Simulation summary

| formula | symmetry | case | theory | remark | result |
|---|---|---|---|---|---|
| BN | F-43m | C on N's site next to Mg on B's site, in its lowest form at each charge | HSE06 hybrid DFT | not checked against measurements | (+/0) charge transition level above the VBM 0.05 eV; pressure coefficient of the energy separation from the VBM up to the (+1/0) level -6 meV/GPa; shift per unit pressure of the (+1/0) trap depth measured from the conduction band edge, EC − ET 9 meV/GPa |
| amorphous Ga-Zn oxide (Ga:Zn = 1:1) | - | Zn atom (neighbours O at 1.95, 1.98, 1.98 and 2.13 Å; nearest metal Zn at 2.66 Å; 4.02 Å from the defect) at an O vacancy holding one H (charge 0; as H on metal; the missing O was bonded to 1 Ga and 3 Zn; nearest metals Zn at 1.9 Å, Zn at 2.1 Å, Ga at 2.1 Å, Zn at 3.0 Å and Ga at 3.3 Å) | HSE06 on r²SCAN geometries | a learned potential made the glass; the structure isn't a minimum in HSE06; it may ionize in a larger cell; this form is never the stable one in HSE06 | Ns↑ − Ns↓ in the atom's PAW sphere 0.021 electrons; p spin population ρp inside the atom's PAW sphere 0.011 electrons; on-site d spin population (PAW sphere) 0.007 electrons |
| amorphous oxide with a metal composition of In:Ga:Zn = 1:4:1 | - | O atom (bonded to 1 In, 1 Ga and 1 Zn; 3.69 Å from the defect) at an O vacancy (charge 0; the missing O was bonded to 1 In, 1 Ga and 1 Zn; nearest metals Ga at 1.5 Å, In at 1.8 Å, Zn at 2.5 Å, Ga at 3.3 Å and Ga at 3.5 Å) | HSE06 on r²SCAN geometries | such values missed their lab check; a learned potential made the glass | NQCC C_Q for ¹⁷O 5.30 MHz |
| charge-compensated La/Y co-doped polar orthorhombic Hf0.5Zr0.5O2 (Pca2_1) with La on 6.25% and Y on 6.25% of cation sites and vacancies on 3.12% of O sites | - | stress-free, one quasi-random Hf14Zr14La2Y2O62 cell, single domain, axis 1 the long one and 3 along the polarization as counted from fluorite | DFT-LDA | not checked against measurements | e33 piezoelectric coefficient -1.09 C/m²; e31 piezoelectric coefficient -0.07 C/m²; e32 piezoelectric coefficient -0.92 C/m²; e15 piezoelectric coefficient 0.23 C/m²; e24 piezoelectric coefficient 0.84 C/m² |
| indium zinc oxide (amorphous, 5 In per 1 Zn) | - | O atom (bonded to 1 In and 3 Zn at 1.94 to 2.10 Å), defect-free, quenched sample 6 | HSE06 on r²SCAN geometries | such values missed their lab check; a learned potential made the glass | NQCC C_Q for ¹⁷O 1.51 MHz |
| amorphous In-Ga-Zn oxide (In:Ga:Zn = 2:1:2) | - | O atom (neighbours Ga at 1.91 Å (which has 5 O), Zn at 1.97 Å (4 O), Zn at 2.01 Å (5 O), Zn at 2.06 Å (4 O)), defect-free, quenched sample 5, 1 eV broadening, energy scale calibrated to ZnO's measured peak | r²SCAN with half a core hole | such values missed their lab check; a learned potential made the glass | onset energy of the oxygen K-edge NEXAFS spectrum at the 0.25 Mb level 532.52 eV; O K-edge XAS centroid (528–548 eV) 539.19 eV; X-ray absorption peak energy Ep (O K edge, 1st of 3 peaks) 535.6 eV; absorption peak position E_peak at the O K edge (peak 2 of 3) 539.9 eV; O K-edge XANES peak position (peak 3 of 3) 544.0 eV |
| AlI3* → AlI2* + I* on Cl-precovered Al/Sc-terminated Al3Sc(111) (8.6 Cl/nm²) | - | 1.16 nm² cell | RPBE//rev-vdW-DF2 | the saddle has no imaginary mode on a rigid slab; any barrier to entering the layer is left out | transition-state energy referenced to the vapour-phase reactant 2.09 eV |
| C_O with added H near the a-Al2O3/a-InGa3Zn2O8 interface | - | 5.9 Å into the amorphous InGa3Zn2O8 from interface 1 | r2SCAN meta-GGA | one site in one model; the passivant doesn't stay bonded at the defect; its depth differs with its charge; this method missed its lab check | O-H bond distance, charge state +7 0.976 angstrom; O-H stretch harmonic vibrational frequency in the +7 charge state 3579 cm^-1; anharmonic O–H stretching frequency, charge state +7 3382 cm^-1; harmonic ν̃(O–D) for defect charge +7 2605 cm^-1; O-D local vibrational mode (LVM) frequency with anharmonic correction, charge state +7 2501 cm^-1 |
| antipolar orthorhombic (Pbca) Hf0.5Zr0.5O2 doped with 3.12 cat.% Ba, charge-compensated by oxygen vacancies on 1.56% of the O sites | - | clamped to the polar phase's (001) plane at -1% biaxial strain, in its own lowest orientation, one quasi-random Zr16Hf15BaO63 cell | DFT (PBEsol) | not checked against measurements | pseudocubic lattice parameter, shortest axis 4.987 angstrom; middle pseudocubic lattice parameter 5.116 angstrom; longest edge of the pseudocubic cell 5.210 angstrom |
| OsAl | Pm-3m | vacancy-assisted indium migration, on Al's site, paired with a vacancy of Al | RPBE on r²SCAN geometries | not checked against measurements; in the lowest pair an atom of Os has filled the Al vacancy and left its own site empty | vacancy–solute binding energy, positive for attraction 0.62 eV |
| F-saturated diamond(100)-(2×1) dimer rows, one F per dimer atom | - | etch step F(g) → F (on the site's own C), with the surface's C-C parted (the first reaction of F• near the C-C back bond of (*C)2(*CF)CF), 1.01 nm² cell | HSE06-D3(BJ)//r²SCAN+rVV10 | not checked against measurements | adsorption energy E_ads prior to reaction, with negative values for exothermic adsorption -0.02 eV; energy change from the separated reactants to the product 1.50 eV |
| gaseous SbCl2(NEtMe) | - | name: dichloro(ethylmethylamido)antimony | r²SCAN-D4//ωB97X-D3(BJ) | not checked against measurements | vertical ionization energy 8.41 eV; adiabatic electron affinity 1.53 eV; anion vertical electron detachment energy (VEDE) 2.71 eV |
| 3C-SiC:S (F-43m, 1.56% of Si sites, [S] = 7.6×10²⁰ cm⁻³) | - | periodic array of neutral dopants, at the undoped r2SCAN lattice, site symmetry -43m, no spin-orbit coupling | TASK on r²SCAN geometries | not checked against measurements; another form is close in energy, and other methods may prefer it | VBM energy of the doped crystal relative to the pristine VBM, after alignment at the host cores -0.034 eV; valence-band-edge spectral weight after doping 97 %; projection of the VBM state onto S 0.2 %; doping-induced conduction band edge shift (aligned at the host cores) -0.137 eV; Bloch character retained by the conduction band edge 96 %; S contribution to the conduction band minimum 5.9 % |
| cyclo[C(CH3)CH2CH2CHCH] adsorbed on Al-terminated D023-ZrAl3(110) | - | - | optB88-vdW//rev-vdW-DF2 | the same calculation in rev-vdW-DF2 missed its lab check | formation energy w.r.t. CH4(g) + H2(g) 4.65 eV |
| bare AlN(10-10) surface | - | surface Al atom (bonded to 3 N, and to O of the adsorbate; level with the adsorbate-free surface's top heavy atom; one of 5 alike) beside reacted W(CO)6 (split into C6O5W (on Al and N) and O (on Al)), coverage 1.08 per nm² | r²SCAN ΔSCF on r²SCAN+rVV10 geometries | its lab check passed, but had no case like this; other products may be lower | aluminum 2p3/2 core-electron binding energy shift (ΔCEBE) from the same level in the substrate 0.62 eV; Al 2p3/2 CLS in the initial-state approximation, relative to the substrate peak 0.50 eV; final-state component of the Al 2p3/2 CLS (referenced to the substrate line) 0.12 eV |
| polar o-ZrO2 co-doped with cation-site V (6.25%) and anion-site N (3.12%) | - | stress-free, one quasi-random Zr30V2O62N2 cell, single domain, axis 1 the long one and 3 along the polarization as counted from fluorite | HSE06 hybrid DFT | not checked against measurements; functionals disagree widely | e33 piezoelectric coefficient -1.46 C/m² |
| α-cristobalite SiO2(101) with 4.9 single silanols per nm² | - | band of the Si-O stretch of OH bonded to Si (mixed with the bend of OH bonded to Si; motion of the slab's own bonds; the lower in wavenumber of 2 such; 3 modes per cell) at the reacting site before the step O-HfCl3* + glycol → O-HfCl2(OCH2CH2OH)* + HCl (earlier: HfCl4 binds at O-H and loses Cl as HCl), 1.6 nm² cell | DFT (PBEsol) | not checked against measurements | IIR per cell (E ⊥ surface) 170 km/mol |
| zinc-blende GaAs | F-43m | interstitial N, in its lowest form at each charge | HSE06 hybrid DFT | - | lowest eigenvalue of the elastic dipole tensor in charge state 0 (positive for lattice expansion) -3.3 eV; intermediate eigenvalue of the elastic dipole tensor in charge state 0 (positive for lattice expansion) 6.5 eV; elastic dipole tensor, max. principal value (q = 0, > 0 for expansion) 11.7 eV |
| clean Al(111) surface | - | C atom (in CH3Al; bonded to 3 H and Al) of the adsorbed product of the step AlMe2* → AlMe* + Me* (earlier: AlMe3 monomer dissociates at its bond to Me), coverage 0.91 per nm² | RPBE ΔSCF on r²SCAN+rVV10 geometries | its lab check passed, but had no case like this; the product may have lower forms | C 1s core-level binding energy (CLBE, Fermi-level reference, aligned to one measured peak) 283.74 eV |
| Ta_Se point defect in suspended monolayer 2H-WSe2 | - | - | dielectric-dependent range-separated hybrid r²SCAN | - | largest stable q (signed) 1 e; lower limit of the stable charge-state range -1 e |
| cubic yttria | - | Ca_Y–Zr_Y pair, charge +1, spin 1/2, on the Y site with 6 O at a mean 2.28 Å and the Y site with 6 O at a mean 2.28 Å, about C1 symmetry, nucleus: Zr with 6 O at 2.07 to 2.22 Å, part of the defect, 5.59 Å from the atom with the most spin | HSE06 hybrid DFT | the isotropic part is numerically unsure by about 3 MHz; the isotropic part lacks core polarization | ⁹¹Zr hyperfine interaction tensor eigenvalue closest to zero -0.03 MHz; ⁹¹Zr principal hyperfine coupling constant of intermediate magnitude 0.07 MHz; ⁹¹Zr hyperfine interaction tensor eigenvalue of greatest magnitude 0.08 MHz |
| a-GaF3 | - | reaction Ga* + 3 F* + HCOOH(g) → Ga vacancy + GaF2(HCOO)(g) + HF(g) at a top Ga atom (originally bonded to 5 F), 1.39 nm² cell | rev-vdW-DF2//r²SCAN+rVV10 | r2SCAN+rVV10 missed its lab check on which materials etch; one site of one small amorphous model | net reaction energy per atom removed 2.07 eV |
| beta-gallium(III) oxide | - | Be_Ga–S_O pair, charge -1, on the Ga site with 4 O at 1.84 to 1.87 Å and the O site with 3 Ga at 1.84 to 1.94 Å, atom: S with 1 Be at 2.13 Å and 2 Ga at 2.25 to 2.26 Å, part of the defect | PBEsol ΔSCF on r²SCAN geometries | such values missed their lab check, which had only other elements | S 2p BE shift referenced to the sulfur-on-oxygen defect with charge 0 -0.97 eV |
| Ge(100)(2×1) with two Br atoms per dimer (one on each Ge) | - | etch step (*Ge)2GeBr2 + H2O(g) → (*Ge)GeBr2(OH) + *GeH (H2O breaking the Ge-Ge back bond; once the site has reacted with 1 Br2), 1.28 nm² cell | HSE06-D3(BJ)//r²SCAN+rVV10 | includes the strain of a crowded layer; its k-points omit Γ, so the gap may be too wide; one ligand starts as a bridge to another atom; other bonds change too | computed E_gap (thin slab, incl. surface states, products adsorbed) 1.70 eV |
| HF2⁻-induced splitting of the B–O bond in the borosilicate glass model B(OH)2-OSi(OH)3 under aqueous conditions | - | 1 further explicit water, etchant at 1 mol/L, associative path | ωB97M-V/C-PCM//B3LYP-D4 | this method missed its lab check; with so few waters the separated reactants lie too high, so the etchant seems too reactive | relative Gibbs energy of the pre-reactive complex (25 °C, separated reactants as zero) 0.1 kJ mol⁻¹; first transition-state free energy with respect to infinitely separated reactants (boron–fluorine bond formation and hydrogen transfer, 25 °C) 31.4 kJ mol⁻¹; Gibbs energy of the addition intermediate at 25 °C measured from the isolated reactants -3.6 kJ mol⁻¹; free energy of the second transition state (B–O bond breaking and hydrogen transfer) with respect to the isolated reactants at 25 °C 43.7 kJ mol⁻¹; G_rel of the product complex (25 °C, reference: infinitely separated reactants) -20.8 kJ mol⁻¹ |
| alpha-Al2O3 | R-3c | N on O's site next to Zn on Al's site, in its lowest form at each charge | r2SCAN meta-GGA | not checked against measurements | relaxation volume in charge state 0 7.0 Å3 |
| the reaction RuF5* → RuF4* + F* on Ru(0001) precovered with 9.8 O per nm² | - | 1.02 nm² cell | RPBE//rev-vdW-DF2 | - | transition-state energy relative to the adsorbed reactant 1.67 eV; transition-state energy referenced to the vapour-phase reactant 0.85 eV |
| (0001) face of wurtzite-structure ZnO after hydroxylation, carrying 5.6 OH bridges per nm² | - | C atom (in C2H5O; bonded to 3 H and C) of the adsorbed product of the step OH* + EtOH → OEt* + H2O, coverage 0.92 per nm² | r²SCAN ΔSCF on r²SCAN+rVV10 geometries | the slab has an unscreened polarization field; the slab's own field lowers the top's lines by roughly 0.2 eV against the substrate's; the product may have lower forms | EB(C 1s) (adsorbate-free surface E_vac = 0, calibrated to one experimental line) 288.84 eV |
| Hf(NMe2)4 adsorbed on amorphous Si3N4 with 4.3 F and 4.3 NH per nm² | - | coverage 0.86 per nm², intact | rev-vdW-DF2//r²SCAN+rVV10 | not checked against measurements; one small patch, and a learned potential made the glass; the surface is metastable, as it has a lower form | E_ads (negative for stable adsorption) -1.18 eV |
| Os2Al3 | I4/mmm | N at a vacancy of Os near Os on Al's site, replacing one 2a Al atom | RPBE | not checked against measurements; it's magnetic in only some functionals | formation energy relative to the N_i–V_Al pair, vacancy on the 2an Al site -0.99 eV |
| a bilayer of MoSSe (Se-Mo-S from the bottom) on MoSSe (S-Mo-Se from the bottom) sliding from AbA BcB to AbA CaC stacking | - | at +2% biaxial strain, sites lettered from the bottom, anions in capitals | DFT-LDA | the same calculation in r2SCAN+rVV10 missed its lab check | shear soliton width (Frenkel-Kontorova model) 3.37 nm |
| m-hafnia | - | In_Hf–Si_Hf pair, charge 0, spin 1/2, about C1 symmetry, nucleus: Hf with 7 O at 2.05 to 2.23 Å, 3.1 Å from the atom with the most spin | DD-PBE0 on HSE06 geometries | a lower, rearranged state exists; the isotropic part lacks core polarization | isotropic component of the ¹⁷⁷Hf hyperfine tensor -8.66 MHz; ¹⁷⁷Hf anisotropic hyperfine parameter b (A∥ = a + 2b) -0.42 MHz |